Simulation summary

We ran PBE+D3(BJ) on SiC3 in Imm2 (+2% uniaxial strain along [100]) and found that its hole mass (harmonic mean over directions) is 0.541 m_e. In the lab, unstrained InP (F-43m) shows a hole mass of 0.64 m_e. We ran RPBE on zinc-blende InP in F-43m (+1% uniaxial strain along [111]) and found that its hole mass (harmonic mean over directions) is 0.091 m_e, its energy relative to the unstrained cell is 0.687 meV/atom and its uniaxial stress, positive in tension is 0.978 GPa. We ran GGA-PBE on GaAlP2 in P3m1 (+0.8% uniaxial strain along [0001]) and found that its hole mass (harmonic mean over directions) is 0.310 m_e. We ran revPBE on Cd2SeS in Pmn21, orthorhombic (+1% biaxial strain in the (001) plane) (remark: doubtful) and found that its hole mass (harmonic mean over directions) is 0.262 m_e.